Computed values

formula	system	method	remark	result
Si(100) (2×1) surface with two H per dimer, one on each dimer atom	reaction Si-H* + Hf(MeCp)2Me(OMe) → Si-Hf(MeCp)2(OMe)* + CH4 (ligand exchange on a hydrogen-ended surface), surface supercell of 1.18 nm²	transition-state theory on HSE06-D3(BJ)//r2SCAN+rVV10	not checked against measurements	log10 of the surface reaction rate constant in s⁻¹, starting from the adsorbed state, at 100 °C -3.4; log10 of the surface reaction rate constant in s⁻¹, starting from the adsorbed state, at 200 °C 0.2; log10 of the surface reaction rate constant in s⁻¹, starting from the adsorbed state, at 300 °C 2.5; log10 of the surface reaction rate constant in s⁻¹, starting from the adsorbed state, at 400 °C 4.1
amorphous SiO<sub>2</sub> surface bearing 4.1 OH per square nanometre	etch step (*O)2SiF2 + HF(g) + H2O(g) → (*O)SiF3 + *OH + H2O(g) (HF breaking the Si-O back bond, with H2O as the proton's relay; once the site has reacted with 1 HF), initial first coordination shell of one Si: F at 1.57, 1.58 Å and O at 1.59, 1.61 Å, in-plane cell area 1.45 nm²	transition-state theory on rev-vdW-DF2//r2SCAN+rVV10	r2SCAN+rVV10 missed its lab check on barriers; one patch of a glass that a learned potential made; one site of one small amorphous model; the products lie above the transition state; the surface is metastable, as it has a lower form	log10 of the surface reaction rate constant in s⁻¹ at 25 °C, from the adsorbed state 1.8; log10 of the surface reaction rate constant in s⁻¹ at 250 °C, from the adsorbed state 5.7; log10 of the surface reaction rate constant in s⁻¹ at 600 °C, from the adsorbed state 7.7